When the reaction SiH3(g) + Cl* → SiH3Cl(g) (abstraction by a radical) at a surface Si atom on chlorine-covered (111) surface of silicon (periodic cell with a 1.15 nm² cross section) is calculated with r2SCAN+rVV10 (remark: so low a frequency is only rough), the lower bound on the transition state's imaginary frequency is 194 cm-1.